DFT results

| crystal | symmetry | experiment | method | volumetric mass density [g/cm3] | ΔE vs. competing phases [meV/atom] | E_coh [eV per atom] |
|---|---|---|---|---|---|---|
| Li2CrO4 | Cmcm | Li2CrO4 (phenacite structure, R-3): density 2.426 g/cm³ | r2SCAN | 2.89 | 26 | 4.69 |